Computed values

compound	symmetry	system	method	result
InGaN2	P3m1, No. 156	under 6 GPa pressure	GGA-PBEsol	volume 12.9 Å³/atom
Ba2HfO4	I4/mmm	-	GW (G0W0@PBE)	calculated smallest direct gap 4.885 eV